Simulation summary

Formula; Case; Method; Remark; Result
2×1-reconstructed Si(100) with both atoms of each dimer terminated by one Cl apiece; reaction Cl* + GeH4 → H* + GeH3Cl, 1.18 nm² periodic slab model; r2SCAN+rVV10; this method missed its lab check on barriers; "energy barrier with respect to the adsorbed state 1.66 eV; transition-state energy relative to the separated reactants 1.52 eV"
In0.25Ga0.75N (10-10) surface, otherwise clean; "reaction Mg(C5H5)2(g) + NH2* → NH(MgC5H5)* + C5H6(g) (exchange with a surface group; the two bonds swap partners) at a surface Ga atom, adjacent N-H group, surface supercell of 1.39 nm²"; ωB97M-V//r2SCAN+rVV10; "not checked against measurements; a higher saddle may lie on the way; a lower path may exist; crowded by its periodic images; one random arrangement of the alloy; the saddle covers only a later part of the step"; "activation energy relative to the initial point of the path 1.84 eV; transition-state energy relative to the separated reactants -1.01 eV; energy barrier of the reverse surface reaction, from adsorbed products 0.52 eV"
α-quartz SiO2(0001) with 9.7 geminal silanols per nm²; "etch step (*O)SiF3 + PF5(g) → *OPF4 + SiF4(g) (PF5 breaking the last Si-O back bond; once the site has reacted with 1 HF), 1.44 nm² cell"; HSE06-D3(BJ)//r2SCAN+rVV10 with a ωB97M-V cluster correction; "r2SCAN+rVV10 missed its lab check on barriers; the saddle covers only part of the step"; "reaction barrier measured from the adsorbed initial state 3.07 eV; transition-state energy relative to the separated reactants 2.81 eV"
otherwise clean Si(001)-2×1, with its top layer of Ge; "reaction GeH3* → GeH2* + H* (decomposition of an adsorbed fragment; the group's H moves to a surface Ge atom that is three or more bonds from its site, and its Ge atom bonds to a surface Ge atom that is two bonds from its site) at the two atoms of one dimer (Ge-GeH3 and Ge-H), 2.36 nm² cell"; RPBE//r2SCAN+rVV10; "r2SCAN+rVV10 missed its lab check on barriers; a state with two lone dangling bonds may have a lower, spin-polarized form"; "activation energy E_a 1.32 eV; reverse barrier 0.94 eV"
fluorinated α-Al2O3 (0001) surface with an F coverage of 15.3 nm⁻²; ligand transfer F* + Si(CH3)3(NMe2) → NMe2* + SiF(CH3)3, which hands NMe2 to a top Al atom (originally bonded to 3 O and 3 F), in-plane supercell area: 1.37 nm2; HSE06-D3(BJ)//r2SCAN+rVV10; "r2SCAN+rVV10 missed its lab check on barriers; a higher saddle may lie on the way; a surface atom is also pulled from its site"; "reaction barrier with respect to the adsorbed reactant 2.59 eV; transition-state energy relative to the separated reactants 2.00 eV; transition-state energy relative to the adsorbed products 0.54 eV"
clean Mo(110) surface; reaction HfCp(NMe2)3 → Hf(NMe2)3* + C5H5* (HfCp(NMe2)3 = (cyclopentadienyl)tris(dimethylamido)hafnium), 1.12 nm² periodic slab model; r2SCAN+rVV10; "this method missed its lab check on barriers; a higher saddle may lie on the way; crowded by its periodic images; the saddle covers only part of the step"; "energy barrier with respect to the adsorbed state 0.87 eV; transition-state energy relative to the separated reactants -2.44 eV"
amorphous Si40O70 (SiOₓ, x = 1.75); reaction Si-O + H2O → Si-OH + H-O of one molecule with one Si-O bond, bond with min. E_TS among those tested; PBE0-D3(BJ) on r2SCAN+rVV10 geometries; "barely checked against measurements; the glass is a bond-switching model; probably about 0.2 eV too low, to judge by coupled cluster on molecules"; E_TS − E(lowest state of the molecule beside the bond) 0.84 eV
native-oxide model for ruthenium consisting of a disordered RuO2 layer on Ru(0001) with 3.8 OH per square nanometre; reaction O-H* + RuO4 → O-RuO3(OH)*, 1.57 nm² periodic slab model; r2SCAN+rVV10; "this method missed its lab check on barriers; a structure isn't fully relaxed; includes a rearrangement of the surface; its electronic state is in doubt; one patch of a glass that a learned potential made"; energy barrier with respect to the adsorbed state 0.71 eV